DFT results

| Compound | Symmetry | Functional | Remark | Energy of mixing from Ga4TeSeS2 and In4TeSeS2 in the Cm structure [meV/atom] |
|---|---|---|---|---|
| InGa3TeSeS2 | Cm | SCAN | doubtful: it includes the strain energy of another functional's geometry | 21.29 |